Calculated properties

formula  space group  case  functional  cleavage energy [J/m2]
Ca$_{2}$SCl$_{2}$  No. 166  2D slab, 2 layers  rev-vdW-DF2  0.17
ZrSnSe$_{4}$  No. 31  2D slab, 1 layer  rVV10  0.37
HfTiSe3Te  Pm  sheet, 2 layers  r2SCAN+D3(BJ)  0.38
GaSBr  No. 31  2D slab, 1 layer  LDA  0.27
BaBi$_{2}$O$_{4}$  No. 166  2D slab, 3 layers  HSE06+D3  0.22
TaWS2Se2  Cm  sheet, 1 layer  r2SCAN+D3(BJ)  0.50
Ac$_{2}$SiBr$_{2}$  No. 164  2D slab, 3 layers  rVV10  0.28
InGaS2  Cm  sheet, 2 layers  r2SCAN+D3(BJ)  0.42
GeAs$_{2}$Te$_{4}$  No. 166  2D slab, 1 layer  rVV10  0.46
Hf$_{3}$TiSe$_{8}$  No. 10  2D slab, 1 layer  rVV10  0.39
CdSbI  P21/m  sheet, 1 layer  SevenNet-l3i5+D3(BJ) (machine-learned potential)  0.23
SnPtO4  C2/m  sheet, 1 layer  rVV10  0.52
ZrTi2SnSe8  C2/m  sheet, 1 layer  rVV10  0.40
PuBr$_{3}$  No. 63  2D slab, 2 layers  rVV10  0.32
Hf$_{4}$ZrSTe$_{9}$  No. 8  2D slab, 2 layers  rVV10  0.42
PtS$_{2}$  No. 61  2D slab, 2 layers  rev-vdW-DF2  0.39